the gas-phase association complex of MoCl5 and Si(OH)(CH3)(OSiH3)2 preceding formation of Mo(OSi(CH3)(OSiH3)2)Cl4 with loss of HCl (doublet; second reactant: a molecular model of a silanol beside a methyl; surface modeled: a low-k organosilicate) was studied in PBE0-D3(BJ)//ωB97X-D3(BJ) (remark: not checked against measurements), where its enthalpy relative to the separated reactants at 298 K equals -70.7 kJ mol⁻¹.
the reactant complex of the gas-phase reaction RuCp2 + Si(OH)4 → Ru(OSi(OH)3)Cp + CpH (singlet; second reactant: a molecular model of a silanol, in a model with no Si-H; surface modeled: silica) was studied in ωB97M-V//ωB97X-D3(BJ) (remark: not checked against measurements), where its enthalpy relative to the separated reactants at 298 K equals -33.9 kJ mol⁻¹.